LiHg3 intermetallic (P6_3/mmc), (20-21) surface
functional: r2SCAN
work function: 3.97 eV

FeNi8 (I4/mmm), (211) surface
functional: r2SCAN
work function: 4.41 eV

Hf2TiN (hafnium titanium nitride) (Immm), (103) surface
functional: r2SCAN
work function: 3.74 eV

Sc6SiSe5(10-1) (C2/m)
functional: r2SCAN
work function: 3.12 eV

Y12Ni6Tl intermetallic (Im-3), (100) surface
functional: r2SCAN
work function: 3.10 eV

Sm2Co5Ga2 intermetallic (R-3m), (0001) surface, ISPIN = 1
functional: r2SCAN
work function: 2.70 eV

Fe3AuN (iron gold nitride) (Pm-3m), (111) surface
functional: r2SCAN
work function: 5.24 eV

Ti6NbRh5 intermetallic (Immm), (100) surface
functional: r2SCAN
work function: 4.31 eV

Pd3Ge2 (Cmcm), (100) surface
functional: RPBE
work function: 4.45 eV

ordered Cs0.75K0.25(0001) (P6_3/mmc)
functional: r2SCAN+rVV10
work function: 2.15 eV

TcFe4 intermetallic (Fmmm), (113) surface
functional: r2SCAN
work function: 4.61 eV

silver antimony telluride (AgSbTe2) (R-3m), (01-15) surface
functional: PBEsol
work function: 4.32 eV

uranium tetraboride (UB4) (P4/mbm), (221) surface
functional: r2SCAN
work function: 3.69 eV
experiment: UB4 (P4/mbm): work function 3.38 eV (298 K)

GdHg3 intermetallic (P6_3/mmc), (21-30) surface
functional: r2SCAN
work function: 3.98 eV

ThTcGe2 (thorium technetium germanide) (Pnma), (010) surface
functional: r2SCAN+rVV10
work function: 3.97 eV

La4Ir intermetallic (I4_1/amd), (112) surface
functional: PBEsol
work function: 2.62 eV

Zr4O (zirconium oxide) (R-3), (10-10) surface
functional: r2SCAN+rVV10
work function: 3.15 eV

La3ZnO (lanthanum zinc oxide) (Cmcm), (001) surface
functional: r2SCAN+rVV10
work function: 2.57 eV

Pr2HoSi2 (praseodymium holmium silicide) (P4/mbm), (201) surface
functional: r2SCAN
work function: 3.38 eV

HfZrCoAs (hafnium zirconium cobalt arsenide) (P2_1/m), (012) surface
functional: r2SCAN
work function: 3.90 eV

L12 Rh3Ta(221)
functional: PBEsol
work function: 4.65 eV

Sc3Ni2Si3 (Cmcm), (041) surface, no spin
functional: r2SCAN
work function: 3.49 eV

MgPd5Te (magnesium palladium telluride) (P4/mmm), (112) surface
functional: r2SCAN
work function: 4.65 eV

Tl3PbBi (C2/m), (100) surface
functional: r2SCAN+rVV10
work function: 3.71 eV

Sc6Zr2N (scandium zirconium nitride) (C2/c), (100) surface
functional: r2SCAN
work function: 3.96 eV

Ta3Nb2Ru intermetallic (Imma), (001) surface
functional: r2SCAN
work function: 4.44 eV

Hf3Co (Cmcm), (001) surface
functional: r2SCAN
work function: 3.12 eV

MgZr4N5 (magnesium zirconium nitride) (I4/m), (310) surface
functional: r2SCAN
work function: 2.06 eV

Ti5Ir3 intermetallic (P4/mmm), (111) surface
functional: r2SCAN
work function: 4.13 eV

Y3Pt2Zn3 (Cmcm), (010) surface
functional: r2SCAN
work function: 3.00 eV

Pd2AuBi intermetallic (Fm-3m), (210) surface
functional: RPBE
work function: 4.38 eV

ordered Hf0.25Ti0.75(20-21) (P6_3/mmc)
functional: r2SCAN+rVV10
work function: 4.06 eV